Computed values

[PBEsol on r2SCAN+rVV10 geometries] wurtzite AlN(0001) thin-film capacitor with its top and bottom Pt(111) electrodes shorted together, 8 cation planes thick, fcc Pt strained to fit the film, abrupt single-domain model, with 1 N added for each outermost cation at its top interface, polarized away from the top interface (remark: not checked against measurements; an electrode reconstructed; an electrode reconstructed in the reference capacitor; includes any change in the interface's reconstruction): energy change from the stoichiometric interface (relative to N2 at 0 K, uncorrected) = 1.31 eV per N added